First-principles data

| Crystal | Case | Method | Remark | kH/kD for the reverse reaction at 125 °C | kH/kD for the reverse reaction at 400 °C |
|---|---|---|---|---|---|
| silicon dangling bond with two O back-bonds and one Si back-bond near the SiO2/Si(110) interface | 1.4 Å into the amorphous SiO2 from interface 1, total charge 0, reaction: among the atoms of Si• + H2S, a step that breaks S-H and forms Si-H | r2SCAN + harmonic transition-state theory | one path at one site in one model; a more direct path may be much lower; the products have a lower arrangement; only H's modes are counted; no tunnelling; not checked against measurements | 2.3 | 1.8 |
| an In dangling bond (backed by two As and one O) near the interface of HfO2 on In-terminated InAs(001) | 0.3 Å into the InAs from interface 1, the upper cation-terminated (001) face of InAs against HfO2, total charge +1, reaction: In-H → bare In + H in a nearby bond | r2SCAN + harmonic transition-state theory | one path at one site in one model; the bonds that change differ from those named; only H's modes are counted, with one too many at the saddle; no tunnelling; not checked against measurements | 1.1 | 1.1 |
| Si dangling bond with two Si and one O back bonds near the Si(001)/HfO2 interface | 0.6 Å into the Si from interface 2, the lower (001) face of Si against HfO2, total charge 0, reaction: Si• + H2O → Si-OH + H | r2SCAN + harmonic transition-state theory | one path at one site in one model; the released atom ends up bonded, not free; more than one step, with one saddle converged; only H's modes are counted; no tunnelling; not checked against measurements | 2.1 | 1.7 |
| O vacancy in the interfacial region of orthorhombic Hf0.5Zr0.5O2(100) on amorphous Al2O3 | 0.1 Å into the orthorhombic Hf0.5Zr0.5O2 from interface 2, total charge +1, reaction: H in the O vacancy → the vacancy + H on a nearby anion | r2SCAN + harmonic transition-state theory | one path at one site in one model; the products have a lower arrangement; only H's modes are counted, with one too many at the saddle; no tunnelling; not checked against measurements | 2.4 | 1.6 |